Computed values

Crystal; Space group; Case; Functional; Result
BiSbTe3; R3m, No. 160; atomically thin sheet, 1 layer; rev-vdW-DF2; energy of formation -0.1 eV per atom
tantalum vanadium molybdenum silicide TaVMo8Si6; C2, No. 5; -; hybrid DFT (HSE06); density of states within about 0.4 eV of the Fermi level 0.481 states/eV per atom
SrY2Al9 intermetallic; R-3m, No. 166; V(Sr)⁰, 48-atom cell; HSEsol; density of states within about 0.4 eV of the Fermi level 0.364 states/eV per atom
tantalum niobium carbide Ta5NbC6; P-3m1, No. 164; -; DFT (PBEsol); "lattice constant a 3.141 Å; lattice constant c 15.38 Å"